ordered Si0.5Ge0.5(10-10) surface [P6_3mc, No. 186], 13.6 Å film with H-terminated surfaces by PBEsol => surface formation energy with respect to the bulk and H2 molecules 0.240 J/m²
alpha-germanium(111) surface, 13.1 Å film with H-terminated surfaces by PBE (remark: doubtful: it includes the strain energy of another functional's geometry) => surface formation energy with respect to the bulk and H2 molecules 0.205 J/m²
3C-silicon carbide(110) surface [F-43m, No. 216], 13.9 Å film with H-terminated surfaces by PET-OMAD-S+D3(BJ) (machine-learned potential) => surface formation energy with respect to the bulk and H2 molecules 0.302 J/m²